Computed values

Within LAK on r2SCAN geometries, an O atom (neighbours Ga at 1.82 Å (which has 4 O), Ga at 1.85 Å (4 O), Ga at 1.91 Å (4 O); 2.44 Å from the defect) at an O vacancy (charge +2; the missing O was bonded to 3 Ga; nearest metals Ga at 2.1 Å, Ga at 2.4 Å, Ga at 3.0 Å, Ga at 3.1 Å and Ga at 3.6 Å) in amorphous In-Ga oxide (In:Ga = 1:5) (remark: such values missed their lab check; a learned potential made the glass; includes a lasting rearrangement of the glass) is found to have a ¹⁷O C_Q of 5.46 MHz and an EFG asymmetry parameter η of 0.17.
Within LAK on r2SCAN geometries, an O atom (bonded to 2 Ga and 1 Zn; 3.66 Å from the defect) at interstitial H (charge +1; as a hydroxyl; nearest metals Ga at 2.4 Å, Ga at 2.5 Å, Zn at 2.8 Å, Zn at 2.8 Å and Ga at 3.0 Å) in a-GaZnO (Ga:Zn = 1:1) (remark: such values missed their lab check; a learned potential made the glass) is found to have a ¹⁷O C_Q of 5.24 MHz.
Within r2SCAN with semicore states, an O atom (bonded to 1 In, 1 Ga and 1 Zn at 1.84 to 2.20 Å) in amorphous In-Ga-Zn-O (In:Ga:Zn = 2:3:1) (melt-quench model no. 6, without defects) (remark: such values missed their lab check; a learned potential made the glass) is found to have a ¹⁷O C_Q of 4.23 MHz.
An O atom (of a hydroxyl; neighbours Zn at 2.05 Å (which has 4 O), Ga at 2.19 Å (5 O), Zn at 2.19 Å (5 O); H at 0.968 Å; 0.97 Å from the defect) at interstitial H (charge -1; as a hydroxyl; nearest metals Zn at 2.5 Å, Zn at 2.6 Å, Ga at 2.7 Å, Zn at 2.7 Å and Ga at 2.7 Å) in a-GaZnO (Ga:Zn = 1:2) was studied in DFT (r2SCAN) (remark: such values missed their lab check; a learned potential made the glass; metals trap two of the electrons, and in HSE06 such forms are almost never as stable as charge +1; includes a lasting rearrangement of the glass), where its ¹⁷O C_Q equals -6.72 MHz and its EFG asymmetry parameter η equals 0.31.
An O atom (bonded to 3 Ga; 2.68 Å from the defect) at interstitial H (charge +1; as a hydroxyl; nearest metals Ga at 2.3 Å, Zn at 2.3 Å, Ga at 2.6 Å, Ga at 2.7 Å and Ga at 2.8 Å) in a-GaZnO (Ga:Zn = 5:1) was studied in LAK on r2SCAN geometries (remark: such values missed their lab check; a learned potential made the glass; includes a lasting rearrangement of the glass), where its ¹⁷O C_Q equals 5.40 MHz.
Within r2SCAN with semicore states, an O atom (bonded to 3 In and 1 Zn at 2.07 to 2.27 Å) in a-InZnO (In:Zn = 5:1) (melt-quench model no. 3, without defects) (remark: such values missed their lab check; a learned potential made the glass) is found to have a ¹⁷O C_Q of 2.54 MHz.